Simulation summary

At the DFT-PBEsol level, the band of the bend of OH bonded to Si (mixed with the Si-O stretch of OH bonded to Si; motion of the slab's own bonds; the lower in wavenumber of 2 such; one mode per cell) at the reacting site before the step O-SiMe3* + Si2Cl6 → O-Si(SiCl3)Cl2* + SiMe3Cl (earlier: SiMe3(NMe2) binds at O-H and loses NMe2 as HNMe2; SiCl3 = trichlorosilyl) on α-cristobalite SiO2(101) with 4.9 single silanols per nm² (1.6 nm² cell) (remark: not checked against measurements) shows an infrared intensity (per cell, field normal to the surface) of 4.7 km/mol.